Computed values

GaAlSb2 (space group P-4m2), Pt on Ga's site, an ordered alloy by DD-RSH-CAM -> distance from the Pt atom to its nearest neighbour, Sb (charge +1) 2.55 Å, displacement of the Pt atom from the lattice site (charge +1) 0.17 Å, distance from the Pt atom to its nearest neighbour, Sb (charge 0) 2.57 Å, displacement of the Pt atom from the lattice site (charge 0) 0.12 Å, distance from the Pt atom to its nearest neighbour, Sb (charge -1) 2.56 Å, displacement of the Pt atom from the lattice site (charge -1) 0.06 Å